First-principles data

low-density a-InGaZnO$_4$ (ρ = 4.75 g/cm³), H on metal at an O vacancy holding two H (charge 0) / HSE06 on r2SCAN geometries (remark: such values missed their lab check, which had only other elements; a learned potential made the glass; some sites include a lasting rearrangement of the glass) / size of the quadrupole coupling C_Q of ²H (mean over 20 sites): 0.063 MHz / size of the quadrupole coupling C_Q of ²H (lowest of 20 sites): 0.031 MHz / size of the quadrupole coupling C_Q of ²H (highest of 20 sites): 0.097 MHz / scatter (1σ) of the size of the quadrupole coupling C_Q of ²H (over 20 sites): 0.018 MHz / size of the quadrupole coupling C_Q of ²H (mean over the 5 sites where it's bonded to 1 Ga and 1 Zn): 0.076 MHz / size of the quadrupole coupling C_Q of ²H (mean over the 3 sites where it's bonded to 2 In): 0.053 MHz
a-InGaO (In:Ga = 3:1), H on metal at an O vacancy holding two H (charge +2) / DFT (r2SCAN) (remark: such values missed their lab check, which had only other elements; a learned potential made the glass; some sites include a lasting rearrangement of the glass) / size of the quadrupole coupling C_Q of ²H (mean over 8 sites): 0.056 MHz / size of the quadrupole coupling C_Q of ²H (lowest of 8 sites): 0.021 MHz / size of the quadrupole coupling C_Q of ²H (highest of 8 sites): 0.099 MHz / scatter (1σ) of the size of the quadrupole coupling C_Q of ²H (over 8 sites): 0.030 MHz
a-InZnO (In:Zn = 2:1), H on metal at an O vacancy holding one H (charge -1; with two electrons trapped on metals) / DFT (r2SCAN) (remark: such values missed their lab check, which had only other elements; a learned potential made the glass; most sites may ionize in a larger cell; some sites aren't minima in HSE06; some sites include a lasting rearrangement of the glass; most sites are probably less stable than at charge +1) / size of the quadrupole coupling C_Q of ²H (mean over 22 sites): 0.048 MHz / size of the quadrupole coupling C_Q of ²H (lowest of 22 sites): 0.026 MHz / size of the quadrupole coupling C_Q of ²H (highest of 22 sites): 0.077 MHz / scatter (1σ) of the size of the quadrupole coupling C_Q of ²H (over 22 sites): 0.013 MHz / size of the quadrupole coupling C_Q of ²H (mean over the 11 sites where it's bonded to 2 In): 0.051 MHz / size of the quadrupole coupling C_Q of ²H (mean over the 5 sites where it's bonded to 1 In and 1 Zn): 0.043 MHz
amorphous mixed oxide of indium, gallium and zinc in the atomic proportions 1:2:1, H on metal at an O vacancy holding two H (charge 0) / DFT (r2SCAN) (remark: such values missed their lab check, which had only other elements; a learned potential made the glass; some sites include a lasting rearrangement of the glass) / size of the quadrupole coupling C_Q of ²H (mean over 16 sites): 0.068 MHz / size of the quadrupole coupling C_Q of ²H (lowest of 16 sites): 0.040 MHz / size of the quadrupole coupling C_Q of ²H (highest of 16 sites): 0.100 MHz / scatter (1σ) of the size of the quadrupole coupling C_Q of ²H (over 16 sites): 0.018 MHz / size of the quadrupole coupling C_Q of ²H (mean over the 6 sites where it's bonded to 1 Ga and 1 Zn): 0.077 MHz / size of the quadrupole coupling C_Q of ²H (mean over the 3 sites where it's bonded to 1 In and 1 Ga): 0.061 MHz